Simulation summary

When Hf3MoC4 [Pm-3m] is calculated with DFT-r2SCAN, the K0 is 274 GPa. When CaCdPF [P4/nmm] is calculated with rVV10, the K0 is 59 GPa. We ran DFT-PBE on YScN2 [P4/mmm] and found that its K0 is 174 GPa. When ScInN2 [P3m1] is calculated with DFT-PBEsol, the K0 is 196 GPa. We ran PET-OMat-S (machine-learned potential) on HfMoVC2 [R3m] and found that its K0 is 220 GPa. We ran EAM (force field) on Pt and found that its K0 is 281 GPa. Experimentally, it has a bulk modulus of 279 GPa. When K [Fm-3m] is calculated with DFT-PBEsol, the K0 is 4 GPa. As measured, K (Im-3m) has a bulk modulus of 3.2 GPa (300 K). When Mg2Hg2SeTe3 [Pmm2] is calculated with SevenNet-0 (machine-learned potential), the K0 is 37 GPa. When gray As [R-3m] is calculated with DFT (LDA), the K0 is 60 GPa. In experiments on it, the bulk modulus is 59 GPa. We ran PET-OMat-S (machine-learned potential) on GaSb (lattice fixed to that of InSb) and found that its K0 is 16 GPa. In the lab, unstrained GaSb (zincblende, F-43m) shows a bulk modulus of 57 GPa. When Au [Fm-3m] is calculated with DFT-PBE, the K0 is 138 GPa. Experimentally, Au (Fm-3m) has a bulk modulus of 167 GPa (fcc, 298 K). When SnC3 [P-4m2] is calculated with BLYP, the K0 is 162 GPa. When Ba3SnTi2O9 [Amm2] is calculated with MACE-MPA-0+D3(BJ) (machine-learned potential), the K0 is 121 GPa. When MgZnO2 [Pmn21] is calculated with DFT (LDA), the K0 is 144 GPa. When TaSi5C6 [P3m1] is calculated with PET-OMat-S (machine-learned potential), the K0 is 202 GPa. When Na2Be3S4 [P-6m2] is calculated with DFT-PBEsol, the K0 is 38 GPa. When Rb2InScSe4 [I-42m] is calculated with DFT-PBEsol, the K0 is 23 GPa. When InGaAlSb3 [P3m1] is calculated with DFT-PBEsol, the K0 is 43 GPa. We ran DFT-PBEsol on NaCl-type GaN and found that its K0 is 232 GPa. In experiments on it, the bulk modulus is 208 GPa (NaCl type, bulk material, high-pressure phase, high-pressure X-ray diffraction). When YSc3InN5 [Cmcm] is calculated with PET-OMat-S (machine-learned potential), the K0 is 176 GPa. We ran SevenNet-0 (machine-learned potential) on InAlO3 [R3c] and found that its K0 is 161 GPa. When Hg4SeTe3 [P3m1] is calculated with SevenNet-l3i5 (machine-learned potential), the K0 is 35 GPa. We ran DFT-PBE on LiIn [Pm-3m] and found that its K0 is 31 GPa. In the lab, it shows a bulk modulus of 46 GPa (β-brass type, high-pressure phase, zero-pressure value from compression data). We ran MACE-MPA-0+D3(BJ) (machine-learned potential) on YSc2N3 [C2/m] and found that its K0 is 184 GPa. We ran GFN1-xTB (tight binding) on Pd [Fm-3m] and found that its K0 is 150 GPa. As measured, it has a bulk modulus of 180.8 GPa (fcc). We ran SevenNet-l3i5 (machine-learned potential) on trigonal Se [P3121] (remark: doubtful: it relaxed to a cell whose proportions differ from the given one's by over 8%) and found that its K0 is 4 GPa. In experiments on it, the bulk modulus is 9 GPa. When Cu2AlGaO4 [P-3m1] is calculated with PBE+U, the K0 is 153 GPa. We ran PET-OMat-S (machine-learned potential) on B3Al3N5P [P3m1] and found that its K0 is 211 GPa. We ran DFT-PBE on PtSi [Pm-3m] and found that its K0 is 184 GPa. We ran PET-OMat-S (machine-learned potential) on Cs4HfSnCl12 [R-3m] and found that its K0 is 9 GPa. We ran PET-MAD-S 1.6 (machine-learned potential) on GaAlAs2 [Pmn21] and found that its K0 is 67 GPa. We ran r2SCAN+rVV10 on face-centered cubic Ru and found that its K0 is 341 GPa. When Ru (hcp, P63/mmc) is measured, the bulk modulus is 320.8 GPa.